{"formula": "Ti2Pt2InBi", "sg": "Fdd2", "case": "Au incorporated on the Pt sublattice (Au_Pt), 1 out of 8", "xc": "r2SCAN0", "theoretical energy gap between occupied and unoccupied states [eV]": 1.411, "total magnetic moment per cell [Bohr magnetons]": 1, "largest local magnetic moment (spin contribution) [Bohr magnetons]": 0.979}